Formula, Case, Theory, Remark, Result
amorphous Ga-Zn-O with Ga:Zn = 5:1, "O atom (bonded to 2 Ga and 2 Zn; 2.84 Å from the defect) at interstitial H (charge +1; as a hydroxyl; nearest metals Zn at 2.4 Å, Ga at 2.6 Å, Ga at 2.6 Å, Zn at 2.8 Å and Zn at 2.8 Å)", r2SCAN, such values missed their lab check; a learned potential made the glass, ¹⁷O quadrupole coupling C_Q (eQV_zz/h) 3.14 MHz; quadrupole asymmetry parameter η 0.31
amorphous InGaZnO4, "O atom (bonded to 3 In and 1 Ga; 2.92 Å from the defect) at an O vacancy (charge 0; the missing O was bonded to 3 In and 1 Ga; nearest metals Ga at 1.8 Å, In at 2.0 Å, In at 2.3 Å, In at 2.6 Å and Ga at 3.6 Å)", r2SCAN, such values missed their lab check; a learned potential made the glass; it may ionize in a larger cell, ¹⁷O quadrupole coupling C_Q (eQV_zz/h) -2.96 MHz; quadrupole asymmetry parameter η 0.67
amorphous Ga-Zn-O with Ga:Zn = 1:2, "O atom (bonded to 1 Ga and 2 Zn; 2.84 Å from the defect) at an O vacancy holding two H (charge 0; as two H on metals; the missing O was bonded to 2 Ga and 1 Zn; nearest metals Ga at 1.8 Å, Zn at 2.0 Å, Zn at 2.5 Å, Zn at 2.6 Å and Zn at 3.5 Å)", r2SCAN, such values missed their lab check; a learned potential made the glass; includes a lasting rearrangement of the glass, ¹⁷O quadrupole coupling C_Q (eQV_zz/h) 4.46 MHz; quadrupole asymmetry parameter η 0.36
amorphous In-Ga-Zn-O (In:Ga:Zn = 1:1:2), "O atom (bonded to 1 Ga and 2 Zn at 1.84 to 1.97 Å), defect-free, melt-quenched sample 3", LAK on r²SCAN geometries, such values missed their lab check; a learned potential made the glass, ¹⁷O quadrupole coupling C_Q (eQV_zz/h) 5.84 MHz